Simulation summary

When fcc nickel is calculated with GGA-PBEsol, the second-order elastic constant C12 is 186.3 GPa, the second-order elastic constant C44 is 148.9 GPa and the largest atomic spin magnetic moment is 0.637 Bohr magnetons. Experiment gives it a C12 of 147.3 GPa (cubic, single crystal, 298 K), a C44 of 124.7 GPa (cubic, single crystal, 298 K) and an ordered moment of 0.6 μB (fcc, for Ni, 0 K, neutron diffraction).
We ran PET-OMat-S (machine-learned potential) on Au5Sr in P6/mmm, #191 and found that its E_form is -0.47 eV atom⁻¹.